First-principles data

Crystal	Space group	Case	Functional	3-atom average of the B net atomic charge (Bader) at 1.9 Å from the defect center [e]	3-atom average of the N net atomic charge (Bader) at 2.4 Å from the defect center [e]	5-atom average of the B net atomic charge (Bader) at 2.8 Å from the defect center [e]	3-atom average of the N net atomic charge (Bader) at 3.0 Å from the defect center [e]	2-atom average of the B net atomic charge (Bader) at 3.5 Å from the defect center [e]
B1 N1	F4̄3m	Mg atom occupying a B lattice site next to a C atom occupying a N lattice site, defect charge of 0	r2SCAN	2.11	-2.21	2.20	-2.07	2.20